DFT results

DFT-r2SCAN run on amorphous InGaZnO4 of low density (5.24 g/cm³), O atom (bonded to 1 In and 2 Ga; 3.83 Å from the defect) at interstitial H (charge +1; as a hydroxyl; nearest metals In at 2.6 Å, Zn at 2.6 Å, Ga at 2.7 Å, In at 2.8 Å and Zn at 2.8 Å) (remark: such values missed their lab check; a learned potential made the glass) finished: C_Q (e²qQ/h) of ¹⁷O = 4.57 MHz, electric field gradient asymmetry parameter = 0.87